Simulation summary

r2SCAN+rVV10 predicts that tetragonal Bi$_4$Pt (#88) has a unscreened plasma energy of free electrons of 3.72 eV, a lowest plasmon of 14.88 eV, a plasmonic quality −ε1/ε2 at 633 nm of 0.33, a sunlight absorbed by an opaque piece of 33 %, a daylight through a 10 nm film of 18 % and a width of hyperbolic range of 0.00 eV.
DFT-r2SCAN predicts that monoclinic Nb$_3$Sc$_2$Si$_4$ (#14) has a unscreened plasma energy of free electrons of 2.48 eV, a least unscreened plasma energy over polarisations of 2.31 eV, a lowest plasmon of 18.39 eV, a sunlight absorbed by an opaque piece of 47 %, a daylight through a 10 nm film of 25 % and a width of hyperbolic range of 0.00 eV.
DFT-r2SCAN gives tetragonal Zn$_3$PdBa$_2$Ge$_4$ (#115) a unscreened plasma energy of free electrons of 4.37 eV, a least unscreened plasma energy over polarisations of 2.77 eV, a lowest plasmon of 12.15 eV, a sunlight absorbed by an opaque piece of 40 %, a daylight through a 10 nm film of 29 % and a width of hyperbolic range of 0.00 eV.
r2SCAN+rVV10 predicts that ScZrSb2 (R-3m) has a unscreened plasma energy of free electrons of 4.17 eV, a least unscreened plasma energy over polarisations of 3.79 eV, a lowest plasmon of 16.28 eV, a sunlight absorbed by an opaque piece of 54 %, a daylight through a 10 nm film of 33 % and a width of hyperbolic range of 0.00 eV.